First-principles data

fcc Ir Σ7 (321)[-111] symmetrical tilt boundary containing Th, substituting for Ir 0.5 Å from the boundary plane, one solute atom per 0.83 nm² by r²SCAN (remark: this method missed its lab check) -> segregation energy from a substitutional site in bulk Ir (negative if bound) -1.14 eV